Simulation summary

When CuAuAgIn in F-43m is calculated with GGA-PBEsol, the calculated band gap is 0.0 eV.
We ran HSE on TlSbF6 (thallium(I) hexafluoroantimonate) in R-3m (relaxed from C2/m) and found that its calculated band gap is 6.0 eV.
When Hf3TaAl2C2 in P-3m1 (P-3m1 order with 17% unlike pairs) is calculated with GGA-PBEsol, the calculated band gap is 0.0 eV.
We ran HSE on ScHf2TaC4 (scandium hafnium tantalum carbide) in P2/m and found that its calculated band gap is 0.0 eV.